DFT results

compound & space group & system & theory & remark & result & expt. \\
\hline
Li4Ta3NbO12 & R3 & - & PBEsol & - & density 6.769 g/cm³; mean distance to the nearest neighbour 1.937 Å; lattice constant a 5.136 Å; lattice constant c 27.55 Å; mean distance from Ta to its 6 nearest neighbours 1.991 Å; mean distance from Nb to its 6 nearest neighbours 1.990 Å & - \\
CuSn3O4 & Pmm2, orthorhombic & 2D sheet, layer count 3 & PBE+D3(BJ) & - & density of states within about 0.2 eV of the Fermi level 0.208 states/eV per atom & - \\
Hg4ZnTe5 & Cm & Sb substituting for Te (site 5 of 5), 1 in 15 & PBE & - & substitution energy 0.83 eV & - \\
InGaAl2P3As & Ima2 & - & PBE & - & mean distance from In to its 4 nearest neighbours 2.561 Å & - \\
fcc Au & - & neutral interstitial N atom, calculated in a cell of 27 atoms & PBEsol & - & largest shift of a host atom 0.143 Å & - \\
TaWMo2Si8 & Cmm2 & - & PET-OMat-S (machine-learned potential) & without LO-TO splitting & highest zone-center phonon frequency 408 cm-1 & - \\
Rb2AgInBr6 & Fm-3m, cubic & - & PBE & doubtful: the cell is unstable against strain in DFT & elastic constant C11 11.05 GPa; elastic constant C12 28.43 GPa; elastic constant C44 7.79 GPa & - \\
Sb2S3 & - & 2D sheet & HSE06 & - & ionization energy 6.57 eV & - \\
Pb5SSe2Te2(010) surface & R3m, rhombohedral & film thickness 8.8 Å & LDA & doubtful: it includes the strain energy of another functional's geometry & surface energy 0.41 J/m2 & - \\
InGaZnO4(11-20) surface & R3m, rhombohedral & film thickness 8.4 Å & PBE & - & ionization energy 6.09 eV & - \\
HfSSe & P3m1, trigonal & Sb incorporated on the S sublattice (site 3 of 3), sublattice concentration 1/12 & PBE & doubtful: it includes the strain energy of another functional's geometry & substitution energy 3.11 eV & - \\
8H-ZnS & P63mc, hexagonal & Cl incorporated on the S sublattice (site 2 of 4), sublattice concentration 1/24 & PBE+D3(BJ) & - & calculated widest gap near the Fermi level 1.671 eV; calculated gap between filled and empty levels 0.000 eV & undoped ZnS (8H, P63mc): band gap 3.83 eV \\